Calculated properties

## magnesium beryllium nitride MgBe2N2 (space group P-3m1), -0.5% uniaxial strain parallel to [0001]
DFT-PBEsol results
strain energy per atom: 0.295 meV per atom
uniaxial normal stress (compression negative): -1.989 GPa

## rock-salt CaS (space group Fm-3m), +0.8% biaxial strain in the (111) plane
DFT-PBEsol results
strain energy per atom: 0.872 meV per atom
average in-plane normal stress (+ tensile, − compressive): 0.914 GPa

## zinc-blende InP (space group F-43m), +2% biaxial strain in the (110) plane
vdW-DF-cx results
strain energy per atom: 7.692 meV per atom
average in-plane normal stress (+ tensile, − compressive): 2.410 GPa

## hcp Re (space group P63/mmc), +3% biaxial strain in the (10-10) plane
PET-MAD-S 1.6 (machine-learned potential) results
strain energy per atom: 42.21 meV per atom
average in-plane normal stress (+ tensile, − compressive): 15.86 GPa

## rock-salt ScN (space group Fm-3m), +1.6% uniaxial strain along [110]
PET-MAD-S 1.6 (machine-learned potential) results
strain energy per atom: 3.337 meV per atom
uniaxial normal stress (compression negative): 5.986 GPa

## sphalerite-type CdTe, +1.5% isotropic strain within the (111) plane
Stillinger-Weber (force field) results
strain energy per atom: 2.729 meV per atom
average in-plane normal stress (+ tensile, − compressive): 0.832 GPa

## 6H-SiC (space group P6_3mc), +1.6% uniaxial strain parallel to [0001]
DFT-PBEsol results
strain energy per atom: 4.308 meV per atom
uniaxial normal stress (compression negative): 8.320 GPa

## ordered In0.5Al0.5N (space group R3m), +1% isotropic strain within the (0001) plane
PET-MAD-S 1.6 (machine-learned potential) results
strain energy per atom: 2.864 meV per atom
average in-plane normal stress (+ tensile, − compressive): 3.499 GPa

## cooperite (PtS), -1.5% uniaxial strain parallel to [001]
DFT-PBEsol results
strain energy per atom: 2.430 meV per atom
uniaxial normal stress (compression negative): -2.823 GPa

## AlBN2 (space group P-4m2), +3% isotropic strain within the (001) plane
PET-MAD-S 1.6 (machine-learned potential) results
strain energy per atom: 21.64 meV per atom
average in-plane normal stress (+ tensile, − compressive): 13.70 GPa

## zinc-blende ZnS (space group F-43m), +0.8% isotropic strain within the (001) plane
Stillinger-Weber (force field) results
strain energy per atom: 0.653 meV per atom
average in-plane normal stress (+ tensile, − compressive): 0.653 GPa

## Mo (space group Im-3m), +0.8% isotropic strain within the (001) plane
PET-OMat-S (machine-learned potential) results
strain energy per atom: 2.975 meV per atom
average in-plane normal stress (+ tensile, − compressive): 3.730 GPa

## GaBP2 (space group P3m1), +1.2% isotropic strain within the (0001) plane
DFT (LDA) results
strain energy per atom: 3.461 meV per atom
average in-plane normal stress (+ tensile, − compressive): 3.005 GPa

## hcp Ti, +3% isotropic strain within the (0001) plane
MEAM (force field) results
strain energy per atom: 18.36 meV per atom
average in-plane normal stress (+ tensile, − compressive): 5.286 GPa

## D022 TiAl3 (space group I4/mmm), +1% uniaxial strain along [110]
EAM (force field) results
remark: doubtful: it relaxed to a cell whose proportions differ from the given one's by over 8%
strain energy per atom: 0.724 meV per atom
uniaxial normal stress (compression negative): 1.355 GPa

## KTaO3 (space group Pm-3m), +2% biaxial strain in the (001) plane, other dimensions held
LAK results
strain energy per atom: 14.89 meV per atom
average in-plane normal stress (+ tensile, − compressive): 9.429 GPa

## perovskite KMgF3 (space group Pm-3m), +2.4% biaxial strain in (001), no Poisson relaxation
WC results
strain energy per atom: 6.641 meV per atom
average in-plane normal stress (+ tensile, − compressive): 3.625 GPa

## zinc-blende GaP (space group F-43m), -1% isotropic strain within the (111) plane
GFN1-xTB (tight binding) results
strain energy per atom: 2.187 meV per atom
average in-plane normal stress (+ tensile, − compressive): -1.589 GPa

## antifluorite Li2S (space group Fm-3m), -2% uniaxial strain along [111]
DFT-PBE results
strain energy per atom: 1.569 meV per atom
uniaxial normal stress (compression negative): -1.636 GPa

## SrAlSiH (space group P3m1), -0.75% isotropic strain within the (0001) plane
DFT (r2SCAN) results
strain energy per atom: 1.251 meV per atom
average in-plane normal stress (+ tensile, − compressive): -1.362 GPa

## Al3PAs2 (space group P3m1), -1% isotropic strain within the (10-10) plane
GFN1-xTB (tight binding) results
strain energy per atom: 1.671 meV per atom
average in-plane normal stress (+ tensile, − compressive): -1.259 GPa

## Y-Ga compound YGa2 (space group P6/mmm), +3.6% isotropic strain within the (0001) plane
AM05 results
remark: doubtful
strain energy per atom: 10.28 meV per atom

## ordered Sc0.5Al0.5N (space group R3m), +1% uniaxial strain parallel to [1-100]
SevenNet-0+D3(BJ) (machine-learned potential) results
strain energy per atom: 0.747 meV per atom
uniaxial normal stress (compression negative): 1.929 GPa

## chalcopyrite-type LiPN2, +2% uniaxial strain parallel to [100]
AM05 results
strain energy per atom: 2.064 meV per atom
uniaxial normal stress (compression negative): 3.835 GPa